| crystal | symmetry | system | theory | remark | result |
|---|---|---|---|---|---|
| monoclinic hafnium(IV) oxide | P21/c | Ti_Hf, in its lowest form at each charge | DD-r²SCAN | not checked against measurements | relaxation volume in charge state +1 with the Fermi level at the valence band maximum -5.8 Å³; ΔV_rel (q = +1, E_F = E_C) -4.5 Å³ |
| corundum (aluminum(III) oxide) | - | Sn_Al, in its lowest form at each charge | HSE06 | not checked against measurements | relaxation volume in charge state -1 with the Fermi level at the valence band maximum 16.9 Å³; ΔV_rel (q = -1, E_F = E_C) 8.7 Å³; change in formation energy per unit tensile biaxial strain in the (001) plane for charge state -1 with the Fermi level at the valence band maximum -640 meV/%; dE^f/dε under [100] uniaxial tension, charge state -1, E_F = E_V -224 meV/% |
| wurtzite GaN | P63mc | interstitial Ru, in the lowest form on its migration path | PBEsol | not checked against measurements | relaxation volume in charge state +2 with the Fermi level at the valence band maximum 13.9 Å³; ΔV_rel (q = +2, E_F = E_C) 25.1 Å³ |
| 3C-SiC | F-43m | interstitial H, in its lowest form at each charge | r2SCAN | not checked against measurements | relaxation volume in charge state -1 with the Fermi level at the valence band maximum 2.4 Å³; ΔV_rel (q = -1, E_F = E_C) 2.9 Å³; change in formation energy per unit tensile biaxial strain in the (001) plane for charge state -1 with the Fermi level at the valence band maximum -46 meV/%; dE^f/dε under [110] uniaxial tension, charge state -1, E_F = E_V -25 meV/% |
| Re2Al | I4/mmm | interstitial Re, in an open site, not as a dumbbell, lowest such form found | r2SCAN | - | relaxation volume V_rel calculated with a supercell of 96 lattice sites 25.3 Å³; Bader net charge of the rhenium interstitial -2.29 e |
| MnP-type NiSi | Pnma | Pd on Ni's site next to a vacancy of Ni, in the lowest form on its migration path | r2SCAN | a rival form or path lies close; not checked against measurements | relaxation volume 1.5 Å³ |
| vanadium trialuminide (Al3V) | I4/mmm | vanadium-on-Al antisite defect, site of multiplicity 2 and symmetry 4/mmm, D022 structure | r2SCAN | - | relaxation volume V_rel calculated with a supercell of 108 lattice sites -0.7 Å³ |
| InGaZnO4 | P2/m | Li on Zn's site next to Sn on In's site, with its cations ordered, in its lowest form at each charge | DD-r²SCAN | the pair may not be bound; not checked against measurements | relaxation volume in charge state +2 with the Fermi level at the valence band maximum 3.7 Å³; ΔV_rel (q = +2, E_F = E_C) 11.1 Å³ |
| zinc telluride (ZnTe) | - | H_i, in its lowest form at each charge | HSE06 | not checked against measurements | relaxation volume in charge state -1 with the Fermi level at the valence band maximum 4.6 Å³; ΔV_rel (q = -1, E_F = E_C) -12.9 Å³; lowest (most negative or least positive) strain derivative of the formation energy among defect orientations, (001) biaxial tension, charge state -1, Fermi level at the valence band maximum -16 meV/%; (dE_f/dε_∥)_max over orientations, (001) biaxial strain, tension positive, q = -1, E_F = E_VBM -5 meV/%; strain derivative of the defect formation energy for uniaxial stress along [110] (tensile strain positive), charge state -1, E_F at the VBM, minimum over defect orientations -10 meV/%; formation energy change per unit tensile strain under [110] uniaxial stress, highest value over orientations, q = -1, E_F at the valence band maximum 5 meV/% |
| β-gallium sesquioxide | C2/m | Pd_Ga, in its lowest form at each charge | HSE06 | not checked against measurements | relaxation volume in charge state -1 with the Fermi level at the valence band maximum 9.0 Å³; ΔV_rel (q = -1, E_F = E_C) 1.6 Å³ |
| elemental silicon (Si) | - | In_Si, in its lowest form at each charge | HSE06 | - | Ω_rel at q = 0 12.0 Å³; strain derivative of the formation energy in charge state 0 under tensile biaxial strain in the (001) plane -92 meV/%; strain derivative of the defect formation energy for uniaxial stress along [110] (tensile strain positive), charge state 0, minimum over defect orientations -69 meV/%; strain sensitivity of the defect formation energy under [110] uniaxial tensile stress, signed maximum over orientations (q = 0) -17 meV/% |
| metallic silver (Ag) | - | v_Ag–Cu_Ag pair, in the lowest form on its migration path | PBEsol | a rival form or path lies close; this method missed its lab check | relaxation volume -10.1 Å³ |